Computed values

Calculations on P on N's site in β-Si3N4 [P63/m] (6h N site, charge +1, 1 unpaired electron, no free-carrier scattering, averaged over directions) with HSE06 (partly with r²SCAN force constants) + T-matrix and Boltzmann transport (remark: the same calculation in r2SCAN missed its lab check on dopants that give free carriers; the defect's scattering is probably a little low; leaves out scattering by the defect's spin or reorientation; this method makes the pure crystal's conductivity far too high; a defect's relative effect may be much too large) yield a threshold defect concentration (lowering the lattice thermal conductivity at 300 K by 10%) of 3.3e+18 cm⁻³ and a threshold defect concentration (lowering the lattice thermal conductivity at 300 K by 50%) of 4.8e+19 cm⁻³.